Simulation summary

At the PBEsol on HSE06 geometries level, a native oxygen interstitial in baddeleyite-type HfO$_2$ (charge -1, spin 1/2, about C1 symmetry, nucleus: Hf with 8 O at 2.05 to 2.37 Å, 2.35 Å from the atom with the most spin) (remark: this charge is never the stable one) shows a net spin within the atom's Voronoi cell of -0.003 electrons.